{"compound": "ZrNbB4", "space_group": "P6/mmm, No. 191", "method": "r2SCAN meta-GGA", "density [g/cm³]": 6.471, "mean distance to the nearest neighbour [Å]": 2.037, "lattice constant a [Å]": 3.132, "lattice constant c [Å]": 6.866, "mean distance from the Zr site to its 12 nearest neighbours [Å]": 2.533}
{"compound": "GaAl5Sb6", "space_group": "Pmm2, No. 25", "method": "DFT (PBEsol)", "density [g/cm³]": 4.429, "mean distance to the nearest neighbour [Å]": 2.664, "lattice constant a [Å]": 4.361, "lattice constant b [Å]": 13.08, "lattice constant c [Å]": 6.146, "mean distance from the Sb site to its 4 nearest neighbours [Å]": 2.667}